DFT results

crystal	symmetry	functional	E_surf [J/m2]	experimental value
layered perovskite RbLaNb2O7(010) surface	Imma	r²SCAN+rVV10	0.4	-
CaF2(331) surface	Fm-3m	r²SCAN	0.7	CaF2 (Fm-3m): surface energy = 0.45 J/m² (298 K)